First-principles data

Pb$_2$SnTiO$_6$ in Pmm2, orthorhombic by PBE (remark: without LO-TO splitting) => highest zone-center phonon frequency 701 cm⁻¹
marcasite-type osmium diphosphide by r2SCAN (remark: without LO-TO splitting) => highest zone-center phonon frequency 539 cm⁻¹